Ni₂Rh₃CoAl₂ [#69] by PBEsol → volumetric mass density 9.141 g/cc, avg. NN distance rNN 2.508 Å, a 5.899 Å, b 8.114 Å, c lattice constant 8.184 Å, mean nearest-neighbour (NN) distance of cobalt for a coordination number of 12 2.637 Å
CaZn2SiAs [I4mm] by r²SCAN → volumetric mass density 4.765 g/cc, avg. NN distance rNN 2.620 Å, a 4.074 Å, c lattice constant 11.50 Å, average Zn-site bond length (4 nearest neighbors) 2.567 Å
AgTi₃N₂ [#194] by r²SCAN → volumetric mass density 6.324 g/cc, avg. NN distance rNN 2.203 Å, a 3.014 Å, c lattice constant 18.66 Å, average Ag-site bond length (12 nearest neighbors) 2.968 Å
AuCsFr₂F₆ [#225] by r²SCAN → volumetric mass density 6.348 g/cc, avg. NN distance rNN 2.457 Å, a 9.765 Å, average Au-site bond length (6 nearest neighbors) 2.125 Å
Na2SrOsO6 [Fm-3m] by r²SCAN → volumetric mass density 4.580 g/cc, avg. NN distance rNN 2.130 Å, a 8.475 Å, average Na-site bond length (12 nearest neighbors) 3.009 Å
BaMgO2 [P3121] by r²SCAN → volumetric mass density 4.735 g/cc, avg. NN distance rNN 2.132 Å, a 5.902 Å, c lattice constant 6.753 Å, average Mg-site bond length (4 nearest neighbors) 1.967 Å
TaYN₂O [#42] by HSE06 → volumetric mass density 8.481 g/cc, avg. NN distance rNN 2.052 Å, a 7.707 Å, b 8.048 Å, c lattice constant 7.926 Å, average Y-site bond length (8 nearest neighbors) 2.597 Å
AlCuMo [#69] by r²SCAN → volumetric mass density 7.302 g/cc, avg. NN distance rNN 2.469 Å, a 4.788 Å, b 7.744 Å, c lattice constant 9.149 Å, average Mo-site bond length (13 nearest neighbors) 2.817 Å
cesium hexabromozirconate [#164] by r²SCAN → volumetric mass density 4.235 g/cc, avg. NN distance rNN 2.907 Å, a 7.692 Å, c lattice constant 6.400 Å, mean nearest-neighbor distance dNN(Br) 2.638 Å
Y2ZrP3 [I4/mmm] by r²SCAN → volumetric mass density 4.722 g/cc, avg. NN distance rNN 2.718 Å, a 3.920 Å, c lattice constant 16.57 Å, average P-site bond length (6 nearest neighbors) 2.769 Å
K₂NaI₃ [#164] by r²SCAN → volumetric mass density 3.272 g/cc, avg. NN distance rNN 3.408 Å, a 4.846 Å, c lattice constant 12.03 Å, average Na-site bond length (6 nearest neighbors) 3.305 Å
LaRa₂AsO₆ [#225] by PBEsol → volumetric mass density 8.390 g/cc, avg. NN distance rNN 2.146 Å, a 8.449 Å, average As-site bond length (6 nearest neighbors) 1.874 Å
MgSr₇Si₄ [#215] by r²SCAN → volumetric mass density 2.964 g/cc, avg. NN distance rNN 3.220 Å, a 7.490 Å, mean nearest-neighbour (NN) distance of magnesium for a coordination number of 4 3.173 Å, mean nearest-neighbour (NN) distance of strontium for a coordination number of 4 3.254 Å
Ga₃Nb₃Ti₃Zr₂Hf [#35] by r²SCAN → volumetric mass density 7.608 g/cc, avg. NN distance rNN 2.822 Å, a 4.774 Å, b 14.32 Å, c lattice constant 6.339 Å, mean nearest-neighbour (NN) distance of hafnium for a coordination number of 14 3.090 Å
zinc fluorotitanate [#225] by r²SCAN → volumetric mass density 3.235 g/cc, avg. NN distance rNN 1.886 Å, a 7.756 Å, average Zn-site bond length (6 nearest neighbors) 2.009 Å
ZnCd3Se4 [Amm2] by HSE06 → volumetric mass density 5.166 g/cc, avg. NN distance rNN 2.565 Å, a 4.275 Å, b 10.54 Å, c lattice constant 10.25 Å, mean nearest-neighbour (NN) distance of cadmium for a coordination number of 4 2.654 Å
RuSi [F-43m] by r²SCAN → volumetric mass density 5.821 g/cc, avg. NN distance rNN 2.287 Å, a 5.282 Å, minimum distance from Ru to any other atom 2.287 Å [measured: RuSi (cubic): density = 8.3 g/cm³ (from unit cell size, the other of two cubic modifications, X-ray powder diffraction)]
Ni3Zn3Al [R-3m] by r²SCAN → volumetric mass density 7.340 g/cc, avg. NN distance rNN 2.445 Å, a 7.981 Å, c lattice constant 4.911 Å, average Al-site bond length (6 nearest neighbors) 2.445 Å
Zn₃Ru [#47] by r²SCAN → volumetric mass density 9.003 g/cc, avg. NN distance rNN 2.607 Å, a 2.652 Å, b 3.887 Å, c lattice constant 5.319 Å, average Zn-site bond length (12 nearest neighbors) 2.692 Å
GaAl3N3As [R3m] by r²SCAN → volumetric mass density 4.250 g/cc, avg. NN distance rNN 1.969 Å, a 3.280 Å, c lattice constant 33.66 Å, average N-site bond length (4 nearest neighbors) 1.963 Å
ZnPdZr₄ [#123] by r²SCAN → volumetric mass density 7.375 g/cc, avg. NN distance rNN 2.906 Å, a 3.318 Å, c lattice constant 10.98 Å, average Zn-site bond length (12 nearest neighbors) 3.044 Å
LiAlO2 [I-42d] by r²SCAN → volumetric mass density 2.720 g/cc, avg. NN distance rNN 1.822 Å, a 4.398 Å, c lattice constant 8.323 Å, average Al-site bond length (4 nearest neighbors) 1.767 Å [measured: LiAlO2 (γ, P41212): density = 2.55 g/cm³]
BiInRb₂Br₆ [#146] by HSE06 → volumetric mass density 3.906 g/cc, avg. NN distance rNN 3.031 Å, a 8.279 Å, c lattice constant 20.93 Å, mean nearest-neighbor distance dNN(Br) 2.875 Å
Zn₂Rh₂CaB [#123] by r²SCAN → volumetric mass density 6.806 g/cc, avg. NN distance rNN 2.322 Å, a 4.112 Å, c lattice constant 5.592 Å, average Rh-site bond length (2 nearest neighbors) 2.056 Å